At the r2SCAN level, NbMoAl10 (P312) shows a lattice constant a of 4.909 Å and a lattice constant c of 8.919 Å. According to PBEsol, a (001)-oriented tetragonal LaC2 surface (9.8 Å slab) has a density of states within about 0.2 eV of the Fermi level of 0.399 states/eV per atom. At the LDA level, a (100) film of SnO2 (about 7 Å thick, with Se for the outermost O) shows a work function of 5.1 eV. According to BLYP, a thin (010)-oriented layer of Pt2LaGeSi (film thickness ca. 11 Å, Miller indices {100} referred to the underlying tetragonal lattice) has a density of states within about 0.2 eV of the Fermi level of 0.451 states/eV per atom.